{"compound": "a-GaZnO (Ga:Zn = 5:1)", "system": "Ga atom (neighbours O at 1.82, 1.83 and 1.84 Å; nearest metal Ga at 2.80 Å; 1.68 Å from the defect) at an O vacancy with one H 2.5 Å away (charge 0; as H on metal; the missing O was bonded to 2 Ga and 1 Zn; the metals nearest to the vacant site are Ga at 1.7 Å, Ga at 1.8 Å, Zn at 2.4 Å, Ga at 2.9 Å and Ga at 3.1 Å)", "method": "HSE06 on r2SCAN geometries", "remark": "not checked against measurements; a learned potential made the glass; this method's Ga and In couplings were 30 to 70% too small in two measured radicals; the isotropic part lacks core polarization; this form is never the stable one in HSE06", "A_iso(⁶⁹Ga) [MHz]": 531, "⁶⁹Ga principal hyperfine coupling (smallest in magnitude) [MHz]": 475, "intermediate-magnitude principal component of the gallium-69 hyperfine interaction [MHz]": 480, "largest-magnitude ⁶⁹Ga A-tensor principal component [MHz]": 637}
{"compound": "amorphous Ga-Zn oxide (Ga:Zn = 2:1)", "system": "Ga atom (neighbours O at 1.84, 1.84, 1.90 and 2.00 Å; nearest metal Zn at 2.80 Å; 2.71 Å from the defect) at an O vacancy (charge +1; the missing O was bonded to 2 Ga and 1 Zn; nearest metals Ga at 1.9 Å, Zn at 2.2 Å, Ga at 2.7 Å, Ga at 3.1 Å and Ga at 3.3 Å)", "method": "HSE06 on r2SCAN geometries", "remark": "not checked against measurements; a learned potential made the glass; this method's Ga and In couplings were 30 to 70% too small in two measured radicals; the isotropic part lacks core polarization; this form is never the stable one in HSE06", "A_iso(⁶⁹Ga) [MHz]": 29.4, "⁶⁹Ga principal hyperfine coupling (smallest in magnitude) [MHz]": 29.0, "intermediate-magnitude principal component of the gallium-69 hyperfine interaction [MHz]": 29.3, "largest-magnitude ⁶⁹Ga A-tensor principal component [MHz]": 29.8}
{"compound": "a-InGaO (In:Ga = 1:5)", "system": "Ga atom (neighbours O at 1.81, 1.84, 1.85 and 1.87 Å; nearest metal Ga at 3.01 Å; 4.33 Å from the defect) at an O vacancy with one H 2.8 Å away (charge 0; as H on metal; the missing O was bonded to 1 In and 2 Ga; the metals nearest to the vacant site are Ga at 2.1 Å, In at 2.2 Å, Ga at 2.6 Å, In at 2.8 Å and Ga at 3.2 Å)", "method": "DFT (r2SCAN)", "remark": "not checked against measurements; a learned potential made the glass; this method's Ga and In couplings were 30 to 70% too small in two measured radicals; the isotropic part lacks core polarization; this form is never the stable one in HSE06", "A_iso(⁶⁹Ga) [MHz]": 59.7, "⁶⁹Ga principal hyperfine coupling (smallest in magnitude) [MHz]": 57.6, "intermediate-magnitude principal component of the gallium-69 hyperfine interaction [MHz]": 57.9, "largest-magnitude ⁶⁹Ga A-tensor principal component [MHz]": 63.6}